When SnSrAs$_{2}$(111) surface (C2/c, #15) is calculated with r²SCAN+rVV10, the work function is 4.37 eV.

We ran r2SCAN on Pt$_{8}$Na (C2/m, #12) and found that its shear modulus is 72 GPa and its Young's modulus is 195 GPa.

When CdPt$_{4}$CsB$_{2}$ (I$\bar{4}$2m, #121) is calculated with r2SCAN, the shear modulus is 25 GPa and the Young's modulus is 69 GPa.

We ran r²SCAN+rVV10 on SnSbO4 (Cmmm) and found that its density is 6.62 g/cm³, its energy above competing phases is 159 meV/atom, its cohesive energy is 4.55 eV/atom and its states at Fermi level is 0.18 per eV per atom.

We ran HSE06 on Mg$_{2}$Cu$_{2}$Li$_{2}$PH$_{4}$Br$_{9}$ (P1, #1) and found that its computed least direct gap is 3.62 eV.

When Zn$_{5}$Ba$_{4}$As$_{4}$O$_{3}$ (Pmna, #53) is calculated with r²SCAN+rVV10, the density is 6.06 g/cm³, the energy above competing phases is 26 meV/atom and the cohesive energy is 3.83 eV/atom.

We ran r²SCAN+rVV10 on B33 CoZr(111) surface and found that its work function is 4.04 eV.

We ran r2SCAN on BeSi$_{16}$C$_{13}$N$_{2}$ (Pm, #6) and found that its density is 3.17 g/cm³ and its cohesive energy is 6.06 eV/atom.